Q: What does rev-vdW-DF2 give for TaSn3S3Se5 (space group Pm)?
A: The mean distance d_avg of the 6 nearest atoms from the Ta site is 2.533 angstrom.

Q: What does DFT (r2SCAN) give for ordered ZrTaSi0.25Ge0.75 (space group Pm, no. 6)?
A: The mean distance d_avg of the 6 nearest atoms from the Ta site is 2.716 angstrom.

Task: estimate the r2SCAN+D3(BJ) result for ReS3Se3Ta2 (space group Cm, no. 8).
Answer: mean distance d_avg of the 6 nearest atoms from the Ta site 2.500 angstrom

Task: estimate the DFT (r2SCAN) result for SnTa2O6 (space group C2/c).
Answer: mean distance d_avg of the 6 nearest atoms from the Ta site 2.007 angstrom